Sulfur interstitial at a screw dislocation with Burgers vector b = 1/2⟨111⟩ in W (space group #229) (Burgers vector 1/2⟨111⟩, line along ⟨111⟩, one defect per 8.2 Å of line) was studied in GGA-PBEsol (remark: the same calculation in r2SCAN missed its lab check), where its binding energy to the dislocation (positive = attractive) equals 4.56 eV.
Within vdW-DF2, GaEt3 adsorbed on bare CoSi2(111), ending in a Si-Co-Si trilayer (coverage 0.91 per nm², intact) (remark: not checked against measurements; at best metastable, as a reacted form is lower in r2SCAN+rVV10) is found to have an adsorption energy (negative if bound) of -0.68 eV.
Within ωB97M-V/SMD//B3LYP-D4, the third intermediate in the aqueous cleavage of the Si-O bond of Si(NH2)2(OH)-OSiH3 (a cluster model of silicon oxynitride) by HF with H3O⁺ (3 further explicit waters, etchant at 1 mol/L, its parts already together, associative path; at this point: adduct) is found to have a Wiberg bond index (WBI) for the Si-O bond to the departing group of 0.59, an IAO atomic charge at the Si centre of 1.85 e, an intrinsic atomic orbital (IAO) charge of the departing oxygen of -1.04 e and a Wiberg bond index of the newly formed Si–F bond of 0.51.
The reaction Ru(chd)(CO)3 → Ru(chd)(CO)2* + CO* (Ru(chd)(CO)3 = tricarbonyl(1,3-cyclohexadiene)ruthenium) at a full inhibitor layer of ethanol (bound by EtOH → C2H5O* + ½ H2; 5.7 per nm²), less one molecule per cell, on clean Ru(0001) (1.57 nm² cell) was studied in optB88-vdW//r2SCAN+rVV10 (remark: not checked against measurements; the inhibitors move aside, over an unknown barrier; the top may be a constrained point on the way into the layer), where its saddle-point energy relative to the isolated reactants equals 0.40 eV and its ETS(inhibited) − ETS(uninhibited), each at its best site equals 3.63 eV.
Within r2SCAN with half a core hole, an O atom (neighbours Ga at 1.89 Å (which has 4 O), Zn at 2.02 Å (4 O), In at 2.24 Å (6 O), In at 2.42 Å (5 O); 2.7 Å from the defect) at an O vacancy (charge 0; the missing O was bonded to 4 In; nearest metals In at 1.7 Å, In at 1.9 Å, In at 2.1 Å, In at 2.6 Å and Zn at 3.2 Å) in a-In–Ga–Zn–O with cation ratio In:Ga:Zn = 5:1:3 (1 eV broadening, energy scale calibrated to ZnO's measured peak) (remark: not checked against measurements; a learned potential made the glass; it may ionize in a larger cell) is found to have an O K-edge absorption cross section at the 1st of 2 peaks of 0.98 Mb and a maximum cross-section σ_max of O K-edge absorption peak 2 of 2 of 1.08 Mb.
Within r2SCAN-D4//PBE0-D3(BJ), the gas-phase reaction Mn(dmamp)2 → Mn(dmamp) + dmamp (dmamp: 1-dimethylamino-2-methyl-2-propoxo) (remark: not checked against measurements; the functionals disagree widely) is found to have a DH_298 (bond dissociation enthalpy) of 387.1 kJ mol⁻¹.
Within HSE, self-trapped holes (a peroxide at charge +2) in amorphous In-Zn oxide (In:Zn = 5:1) (on atoms within a few Å of an O site at the top of the valence band, originally bonded to Zn at 1.90 Å, In at 2.09 Å, In at 2.22 Å) (remark: a learned potential made the glass; not checked against measurements, and a related check on crystals missed; a single hole may be bound too weakly; one site in one model) is found to have a correlation energy U of -0.92 eV.
Within r2SCAN + SOC, vanadium boride (V₃B₄) (space group #71) (remark: not checked against measurements) is found to have a ρ₀λ product along a (constant mean free path approximation) of 8.05 ×10⁻¹⁶ Ω m², a ρ₀λ product along b (constant mean free path approximation) of 10.0 ×10⁻¹⁶ Ω m², a product of bulk resistivity and electron mean free path for current along c, with constant mean free path of 10.5 ×10⁻¹⁶ Ω m² and a (ρ₀λ)_avg, average over transport directions, constant mean free path of 9.40 ×10⁻¹⁶ Ω m².
The O–Cd complex (O_P–Cd_In) in zinc-blende InP (charge 0, C3v symmetry) was studied in r²SCAN (remark: the structure may be metastable in r2SCAN), where its mean bond length d_O–In from the defect O to its 3 nearest In atoms (64-atom host supercell, 1×1×1 k-mesh) equals 2.213 angstrom and its total magnetic moment (spin contribution) equals 0 μ_B.
Within RPBE at r2SCAN's lattice, the C–C complex (C_Si–C_N) in beta-N₄Si₃ (space group #176) (charge -3, C1 symmetry) (remark: further local modes may be missing) is found to have a C-C bond distance at the defect site of 1.377 angstrom.
Within rev-vdW-DF2//r2SCAN+rVV10, the reaction [C8H11O2Si]* + Mo(CO)6 → [C8H11O2Si]Mo(CO)5* + CO at a full inhibitor layer of trimethoxy(phenyl)silane (bound by SiPh(OMe)3 + H* → SiC8H11O2* + CH4O; 2.1 per nm²), less one molecule per cell, on amorphous SiO2 with 4.1 OH per nm² (1.45 nm² cell) (remark: not checked against measurements; one patch of a glass that a learned potential made; the reference layer relaxed to a lower form; the slab has a lower form) is found to have a saddle-point energy relative to the isolated reactants of 1.04 eV, a reaction barrier from the adsorbed state of 1.70 eV, a reaction energy with the products still adsorbed, referenced to the separated reactants of 0.54 eV and a ΔE_rxn (separated reactants → separated products) of 0.71 eV.
Within r²SCAN, an In atom (neighbours O at 2.09, 2.10, 2.17 and 2.26 Å; H at 1.77 Å; nearest metal In at 3.24 Å; 1.77 Å from the defect) at an O vacancy holding one H (charge +1; as H on metal; the missing O was bonded to 2 In and 1 Ga; nearest metals In at 1.9 Å, In at 2.1 Å, Ga at 2.6 Å, Ga at 3.1 Å and Ga at 3.3 Å) in amorphous InGaO_x (In/Ga = 2/1) (remark: such values missed their lab check, which had only other elements; a learned potential made the glass) is found to have a C_Q(¹¹⁵In) of -197 MHz and an EFG tensor asymmetry of 0.52.
lithium lanthanum germanide (Li₂La₂Ge₃) (space group #63) (r2SCAN structure, axes a < c < b) was studied in LAK, where its average Fermi velocity equals 4.39 ×10⁵ m/s.
An In atom (with a share of the trapped electrons; neighbours O at 2.10, 2.12 and 2.15 Å; nearest metal Ga at 2.60 Å; 4.62 Å from the defect) at interstitial H (charge -1; as a hydroxyl; nearest metals Ga at 2.5 Å, In at 2.6 Å, In at 2.8 Å, In at 2.8 Å and In at 3.1 Å) in amorphous InGaZnO₄ with a low mass density of 5.24 g cm⁻³ was studied in r²SCAN (remark: a learned potential made the glass; metals trap two of the electrons, and in HSE06 such forms are almost never as stable as charge +1), where its change in atomic-sphere s occupancy Δns (same atom, with the defect minus without) equals 0.12.
the reaction 3 Rh(C2H4)2Cp(g) + 8 SiH3Cl(g) → Rh3Si4(s) + 3 CpH(g) + 4 SiCl2(g) + 6 C2H4(g) + 21/2 H2(g) was studied in ωB97M-V with measured sublimation enthalpies and rev-vdW-DF2's formation energy of the solid (remark: this method missed its lab check), where its ΔH_rxn(298 K) equals -0.76 eV.
the gas-phase reaction TaF4(NHMe) → TaF4 + NHMe was studied in a collision-limit estimate on CCSD(T)//PBE0-D3(BJ) (remark: not checked against measurements), where its log10 k∞ (s⁻¹), upper bound, 200 °C equals -24.1, its log10 k∞ (s⁻¹), upper bound, 300 °C equals -16.5 and its log10 k∞ (s⁻¹), upper bound, 400 °C equals -11.3.
polar o-ZrO₂ with 3.12% of the cations replaced by Sr and 1.56% of the O sites left vacant as compensation ((001) film at -2% biaxial strain, one quasi-random Zr31SrO63 cell, lowest unconstrained path found for polarization reversal in 32 formula units) was studied in r2SCAN+rVV10, where its VTS per cation equals 33.30 Å³ and its calculated band gap Eg (at the transition state) equals 4.10 eV.
dissociative electron capture by gaseous NiCl(NH₂) to form the NiCl⁻ anion and neutral NH₂ was studied in CCSD(T)//ωB97X-D3(BJ) (remark: not checked against measurements; a ground state's spin is unsure), where its thermodynamic threshold energy at 0 K equals 1.89 eV.
The reaction ZnH* + F* + SiH4(g) → ZnH2* + SiH3F(g) at a top Zn atom (originally bonded to 4 F and 1 O) on fluorinated wurtzite ZnO (101̄0) surface with an F coverage of 11.9 nm⁻² (1.34 nm² cell) was studied in rev-vdW-DF2//r2SCAN+rVV10 (remark: not checked against measurements; a state may be metastable; the surface is metastable, as it has a lower form), where its energy change on ligand uptake equals -0.43 eV.
Within PBE0-D3(BJ)//ωB97X-D3(BJ), the gas-phase dissociative electron attachment e⁻ + CuCp(SMe2) → CuCp⁻ + Me2S (remark: not checked against measurements; a structure keeps a stray imaginary mode) is found to have a thermodynamic threshold energy at 0 K of 0.81 eV.
Within CCSD(T)//ωB97X-D3(BJ), the gas-phase dissociative electron attachment e⁻ + TiCl(NMe2) → TiCl + NMe2⁻ (remark: not checked against measurements) is found to have a thermodynamic threshold energy at 0 K of 3.32 eV.
the reaction Al(CH3CH(CH2)CH3)* + H* → Al* + CH3CH(CH3)CH3* on Al/Sc-terminated Al3Sc(111) was studied in rev-vdW-DF2 (remark: this method puts whole depositions too far uphill), where its energy of reaction with all species adsorbed separately equals 0.12 eV.
Within RPBE//rev-vdW-DF2, Zn adlayer on the Co(0001) surface (0.85 nm² cell) (remark: not checked against measurements; lies above a mixture of thinner and denser layers in rev-vdW-DF2) is found to have an integral adsorption energy per adsorbate at 4.7 nm⁻² (negative if bound) of -0.99 eV, an integral adsorption energy per adsorbate at 7.1 nm⁻² (negative if bound) of -1.04 eV and an integral adsorption energy per adsorbate at 9.4 nm⁻² (negative if bound) of -1.04 eV.
an interstitial N2 molecule in amorphous In-Ga-Zn oxide (In:Ga:Zn = 2:1:3) (at a site beside a void where it rests at charge 0 as an N2 molecule, with N bonded to Zn at 2.24 Å, Zn at 2.46 Å, and N bonded to no metal, Fermi level at the conduction band minimum, against N2 gas) was studied in HSE06 (relaxed in HSE06) (remark: a learned potential made the glass; not checked against measurements; without dispersion; one site in one model), where its charged-state formation energy (q = 0) equals 1.95 eV.
the gas-phase dissociative electron attachment e⁻ + SiH(NH2)2 → SiH(NH2)⁻ + NH2 was studied in CCSD(T)//ωB97X-D3(BJ) (remark: not checked against measurements), where its thermodynamic threshold energy at 0 K equals 2.80 eV.
Within HSE06 on r2SCAN geometries, carbon replacing antimony at the intrinsic stacking fault on the (111) plane in gallium antimonide (GaSb) (space group #216) (charge -1) (remark: not checked against measurements) is found to have a dopant segregation energy at the site closest to the fault plane, taken from the side of the polar fault with the lower dopant energy, negative values meaning segregation is favored of 0.069 eV and a dopant segregation energy at the most favorable site near the fault, taken from the side of the polar fault with the lower dopant energy, negative values meaning segregation is favored of 0.025 eV.
An O atom (neighbours In at 2.06 Å (which has 6 O), In at 2.07 Å (5 O), In at 2.18 Å (6 O)) in a-In–Ga–Zn–O with cation ratio In:Ga:Zn = 4:1:1 (defect-free, quenched sample 1, 1 eV broadening, energy scale calibrated to ZnO's measured peak) was studied in LAK with a full core hole on r2SCAN geometries (remark: such values missed their lab check; a learned potential made the glass), where its oxygen K-edge XAS onset (0.25 Mb cross-section threshold) equals 530.98 eV, its O K-edge XAS intensity-weighted average energy (IWAE, 528–548 eV) equals 538.26 eV, its O K-edge XANES peak energy (peak 1 of 3) equals 533.2 eV, its O K-edge XAS peak position (peak 2 of 3) equals 537.2 eV and its energy of the 3rd of 3 absorption maxima at the oxygen K edge equals 540.4 eV.
Within r2SCAN+rVV10, wurtzite AlN with Nd on 33.3% of the cation sites (stress-free, one quasi-random Al32Nd16N48 cell) is found to have a mean qB(Al) of 2.47 e, a mean qB(Nd) of 1.83 e and a mean qB(N) of -2.26 e.
the aqueous cleavage of the Si-N bond of Si(NH2)3-NH2 (a cluster model of silicon nitride) by H2PO4⁻ (3 further explicit waters, etchant at 1 mol/L, associative path) was studied in ωB97M-V/SMD//B3LYP-D4 (remark: this method missed its lab check), where its ΔG of the reactant complex vs. separated reactants (25 °C) equals 8.4 kJ mol⁻¹, its ΔG_TS1 relative to the sum of the isolated reactants (Si–O bond making, T = 25 °C) equals 31.1 kJ mol⁻¹, its G_rel of the 1st intermediate (adduct, T = 25 °C, referenced to separated reactants) equals -18.7 kJ mol⁻¹, its ΔG(IM2) relative to isolated reactants (adduct, T = 25 °C) equals -20.0 kJ mol⁻¹, its free energy of the second transition state (Si–N bond breaking) relative to the isolated reactants at 25 °C equals -12.7 kJ mol⁻¹ and its Gibbs free energy change from the separated reactants to the product complex at 25 °C equals -86.1 kJ mol⁻¹.
Within PBEsol ΔSCF on r2SCAN geometries, Re on Si's site in zinc-blende SiGe (space group F-43m) (an ordered alloy, charge -1, atom: Ge with 1 Re at 2.40 Å and 3 Si at 2.41 Å, 2.4 Å from the defect) (remark: such values missed their lab check; one k-point can split like atoms by about 0.3 eV) is found to have a Ge 2p binding energy shift with respect to the pristine bulk of -0.74 eV.
Within r2SCAN+rVV10, the band of the antisymmetric Ge-H stretch of GeH3 bonded to Si (2 modes per cell) at the reacting site after the step GeH4(g) → GeH3* + H* (at the two atoms of one dimer (bare Si and bare Si)) on bare silicon (001) surface with a 2×1 reconstruction (2.4 nm² cell) (remark: not checked against measurements; this method's intensities are noisy on Si and Ge, and weak ones by twofold or more; the product may have lower forms) is found to have an integrated IR absorption intensity per cell, polarised along the surface normal of 15 km/mol.
Within ωB97M-V//ωB97X-D3(BJ), OH⁻ formation via Li atom loss upon electron attachment to gas-phase Li(OH) (remark: not checked against measurements) is found to have a thermodynamic threshold energy at 0 K of 2.68 eV.